Simulation summary

[PBE] Fe21Lu2B6 (No. 225): volume = 10.8 A^3/atom